DFT-r2SCAN gives AlMg4Ba (Pmma, #51) a Ba 5p orbital occupancy per atom of 6.0, a DOS-weighted average of E − EF over occupied Ba 5p states of -14.00 eV, an Al 3p orbital occupancy per atom of 3.9 and a DOS-weighted average of E − EF over occupied Al 3p states of -2.09 eV. DFT-r2SCAN predicts that RuCoCaAs2 (I-4m2, #119) has an imaginary part of the interband dielectric function at 0.5 eV of 21, an imaginary part of the interband dielectric function at 0.75 eV of 27, an imaginary part of the interband dielectric function at 1 eV of 27, an imaginary part of the interband dielectric function at 1.25 eV of 21, an imaginary part of the interband dielectric function at 1.5 eV of 21 and an imaginary part of the interband dielectric function at 2 eV of 18. DFT-r2SCAN predicts that InV2C (P6_3/mmc, #194) has a ⟨ε2^inter⟩ (800–2500 nm) of 24. DFT-r2SCAN gives FeMn2 (Cmcm, #63) a minimum Fe–Fe interatomic distance of 2.43 Å and a minimum Mn–Mn interatomic distance of 2.53 Å. r2SCAN+rVV10 predicts that C10H4N2S2 (P-1) has an elastic modulus c11 of 19.5 GPa, an elastic modulus c12 of 7.7 GPa, an elastic modulus c13 of 6.6 GPa, an elastic modulus c22 of 45.4 GPa, an elastic modulus c23 of 18.2 GPa and an elastic modulus c33 of 28.7 GPa. DFT-r2SCAN gives KTeOF3 (P4_2/n, #86) an electron band mass of 1.30 m₀. r2SCAN+U predicts that MnSeO4 (Pmn2_1, #31) has an electron band mass of 0.48 m₀. DFT-r2SCAN predicts that Pt2Sr3P4 (C2/m, #12) has a bulk resistivity times mean free path along the axis where the product is largest of 64.0 ×10⁻¹⁶ Ω m².